a collision-limit estimate on ωB97M(2)//PBE0-D3(BJ) run on gas-phase reaction SiH3(CF3) → SiH2(CF3) + H (remark: not checked against measurements) finished: log10 of an upper bound on the high-pressure rate constant in s⁻¹ at 200 °C = -25.9, log10 of an upper bound on the high-pressure rate constant in s⁻¹ at 300 °C = -18.4, log10 of an upper bound on the high-pressure rate constant in s⁻¹ at 400 °C = -13.1
a collision-limit estimate on r2SCAN-D4//PBE0-D3(BJ) run on gas-phase reaction MoF5(NEtMe) → MoF5 + NEtMe (remark: not checked against measurements) finished: log10 of an upper bound on the high-pressure rate constant in s⁻¹ at 200 °C = -4.4, log10 of an upper bound on the high-pressure rate constant in s⁻¹ at 300 °C = -0.2, log10 of an upper bound on the high-pressure rate constant in s⁻¹ at 400 °C = 2.8